DFT results

With r²SCAN, we obtain for a 2D sheet of NbW3Te6S2 an electronic density of states near the Fermi level (within about 0.4 eV) of 0.396 states/eV per atom and an enthalpy of mixing from the two-dimensional end members W2Te3S and Nb2Te3S of the same structure type of 15.07 meV/atom.
With BLYP, we obtain for LaBC [I4mm] an electronic density of states near the Fermi level (within about 0.4 eV) of 0.416 states/eV per atom.
With PBE, we obtain for boron on the silicon site (B_Si) in PbSiGe2 [P-4m2] (sublattice concentration 1/8) an electronic density of states near the Fermi level (within about 0.4 eV) of 0.162 states/eV per atom.
Calculations on magnesium on the aluminum site (Mg_Al) in A15 Nb3Al [Pm-3n] (x_Mg = 12.5%) with r²SCAN yield an electronic density of states near the Fermi level (within about 0.4 eV) of 1.192 states/eV per atom.
Calculations on a neutral oxygen interstitial defect (O_i) in PtPdSi [I-4m2] (biaxially strained by +3% in the (001) plane, cell of 24 atoms) with PBE yield an electronic density of states near the Fermi level (within about 0.4 eV) of 0.341 states/eV per atom.
With PBE, we obtain for a neutral vacancy on the silicon sublattice (V_Si) in tetragonal WSi2 [I4/mmm] (periodic cell with 27 atoms) an electronic density of states near the Fermi level (within about 0.4 eV) of 0.327 states/eV per atom.
Calculations on iron on the ruthenium site (Fe_Ru) in RuCo3GeSi3 [R3] (sublattice concentration 1/4) with r²SCAN yield an electronic density of states near the Fermi level (within about 0.4 eV) of 0.385 states/eV per atom, an electron spin polarization in an energy window around E_F of -26.49 %, a net spin magnetization integrated over the cell of 8.699 μB and a highest spin moment of any atom of 1.157 μB.
With revTPSS, we obtain for TiRe2 [P63/mmc] an electronic density of states near the Fermi level (within about 0.4 eV) of 1.092 states/eV per atom.